1. (11-20)-oriented ZrNbN2 surface in P-6m2, 6.1 Å film: GGA-PBEsol WF 3.8 eV
2. ScAlN2 in P4/mmm: HSE (remark: doubtful: it includes the strain energy of another functional's geometry) enthalpy of mixing ΔH_mix from the Fm-3m end members ScN and AlN 204.4 meV per atom
3. rhombohedral bismuth selenide, free-standing 2D crystal, 1 layer: LDA electron affinity (EA) 5.4 eV
4. KCd4P3 in R-3m, under -3% of biaxial strain in the (0001) plane: HSE calculated width of the largest electronic gap close to EF 0.806 eV, calculated HOMO-LUMO energy gap ΔEHL 0.806 eV
5. Cs2CdHgF6 in Fm-3m: PET-MAD-S 1.6 (machine-learned potential) atomic volume 19 Å3/atom
6. AlBP2 in P-4m2: GGA-PBEsol calculated electronic band gap 0.5 eV
7. CoFe, (110) surface slab, about 12 Å thick, with Al for the outermost Fe: LDA WF 5.0 eV
8. (0 0 1)-oriented Mg2Ag surface in I4/mmm, 10.1 Å film: GGA-PBEsol surface energy σ 0.8 J m-2
9. Pd3Zn in P63/mmc: PET-OMAD-S (machine-learned potential) heat of formation -0.3 eV/atom
10. Hf2ZrCN in R3m: r²SCAN atomic volume 15 Å3/atom
11. (1 1 0)-oriented zirconium silicate surface in I41/amd, 4.7 Å film: GGA-PBE surface energy σ 1.1 J m-2
12. Ga3P2N in Cc: GGA-PBE lattice parameter along the a axis 6.336 Å, length of lattice vector b 11.01 Å, length of lattice vector c 6.292 Å, density ρ 4.558 g/cm3, mean NN distance 2.122 Å, cell angle beta (conventional cell) 108.9 deg
13. MgO in Fm-3m, (110) surface, 10.4 Å film: GGA-PBEsol surface energy σ 2.3 J m-2 [measured: MgO (Fm-3m): mean surface energy = 1 J/m² (298 K, in vacuum)]
14. rhombohedral cesium germanium bromide: GGA-PBE atomic volume 38 Å3/atom
15. Ag3Sn in Pmmn, (100) surface, 9.6 Å film: GGA-PBEsol density of states within about 0.2 eV of the Fermi energy 0.268 states/eV per atom
16. La2AgCuSe4 in Pma2: GGA-PBEsol density ρ 6.784 g/cm3, mean NN distance 2.602 Å, lattice parameter along the a axis 7.647 Å, length of lattice vector b 7.568 Å, length of lattice vector c 6.473 Å, Ag–neighbour distance averaged over the 3 closest atoms 2.547 Å
17. BaFe2Al9 in P6/mmm, Ga_{Fe} center, 1 in 4: GGA-PBEsol density of states within about 0.4 eV of the Fermi energy 0.307 states/eV per atom
18. (11-20)-oriented PtAg3Cu4 surface in R3m, 5.4 Å film: r²SCAN WF 4.3 eV
19. indium in I4/mmm: optB88-vdW density of states within about 0.2 eV of the Fermi energy 0.441 states/eV per atom, ⟨vF⟩ 14.96 10⁵ m/s
20. WMoSi4 in Cmme, (110) surface, 7.9 Å film: GGA-PBE density of states within about 0.2 eV of the Fermi energy 0.454 states/eV per atom
21. Na3AsSe3 in P213, P_{As} center, 1 in 4: PBE+D3 calculated width of the largest electronic gap close to EF 1.958 eV, calculated HOMO-LUMO energy gap ΔEHL 1.958 eV
22. TiMoN2 in C2/m, neutral V_{Mo} center (site 3 of 3), 32-atom cell: GGA-PBEsol density of states within about 0.4 eV of the Fermi energy 0.429 states/eV per atom
23. Ti3Al2N5 in C2/m: GGA-PBEsol atomic volume 9 Å3/atom
24. LuCu5 in F-43m, Pd_{Cu} center (16-fold site), 1 in 20: GGA-PBEsol (remark: doubtful: it includes the strain energy of another functional's geometry) substitution energy E_sub -1.1 eV
25. Al2AsSb in R3m: PBEsol0 calculated width of the largest electronic gap close to EF 1.885 eV, calculated HOMO-LUMO energy gap ΔEHL 1.885 eV
26. Ga3AlN4 in P3m1: PBE+D2 calculated width of the largest electronic gap close to EF 2.368 eV, calculated HOMO-LUMO energy gap ΔEHL 2.368 eV [measured: Al0.25Ga0.75N (alloy): optical gap = 4.2 eV (film, nanostructure, 10 K, approximate absorption edge, waveguide layer in GaN quantum dot heterostructure, photoluminescence excitation)]
27. FeNiB2 in Amm2, (010) surface, 8.7 Å film: GGA-PBE surface energy σ 2.9 J m-2
28. Ba2TiNbO6 in P4/mmm, neutral H interstitial, 30-atom cell: GGA-PBEsol maximum displacement of a host atom from its unrelaxed position 0.181 Å
29. (1 1 0)-oriented Heusler MnAu2Al surface, 6.8 Å film: LDA (VWN) magnetic moment per atom 1.0 μB per atom
30. TaPbPCl in P3m1, sheet, 2 layers: LDA density of states within about 0.2 eV of the Fermi energy 0.353 states/eV per atom
31. alpha-Ti in P63/mmc: r²SCAN density of states within about 0.4 eV of the Fermi energy 1.069 states/eV per atom
32. Mo3CrN4 in P-3m1, Al_{Cr} center, 1 in 4: r²SCAN density of states within about 0.4 eV of the Fermi energy 0.424 states/eV per atom